monoclinic sodium nickel cobalt oxide NaNiCoO4 [No. 10] (ion: Na, by: vacancy) was studied in the learned potential PET-MAD (on structures that it relaxed and DFT didn't), where its sodium vacancy migration energy Em (machine-learning interatomic potential) equals 0.63 eV. Within the learned potential PET-MAD (on structures that it relaxed and DFT didn't), rhombohedral sodium barium oxide Na4BaO3 [No. 166] (ion: Na, by: vacancy) is found to have a sodium vacancy migration energy Em (machine-learning interatomic potential) of 0.21 eV and an activation energy for sodium migration in all three dimensions by the vacancy mechanism, from a machine-learned interatomic potential of 3.50 eV.